Calculated properties

MgNiZrO₄ [P2/c] / r²SCAN+U / density 5.03 g/cm³ / energy above competing phases 121 meV/atom
CsCrN₂ [Fd3̄m] / DFT-r2SCAN / density 5.14 g/cm³ / energy above competing phases -50 meV/atom / cohesive energy 4.01 eV/atom / states at Fermi level 0.25 per eV per atom
NiZrWN₄ [P2/c] / DFT-r2SCAN / density 7.64 g/cm³ / cohesive energy 5.89 eV/atom
Ta₂Ir₅Si [I4/mmm] / DFT-r2SCAN / density 18.70 g/cm³ / energy above competing phases 110 meV/atom / cohesive energy 7.70 eV/atom / states at Fermi level 0.49 per eV per atom
GeV2Se5 [P-1] / r²SCAN+rVV10 / density 5.39 g/cm³ / energy above competing phases 43 meV/atom / cohesive energy 4.13 eV/atom / states at Fermi level 0.17 per eV per atom
Fe2PdS4 [P21/c] / r²SCAN+rVV10 / density 4.01 g/cm³ / energy above competing phases 112 meV/atom / cohesive energy 4.22 eV/atom
NbRuS₄ [P1̄] / r²SCAN+rVV10 / density 4.67 g/cm³ / energy above competing phases 88 meV/atom / cohesive energy 5.19 eV/atom
Mo₁₀O₂₇ [P2/m] / r²SCAN+U / density 3.81 g/cm³ / states at Fermi level 0.039 per eV per atom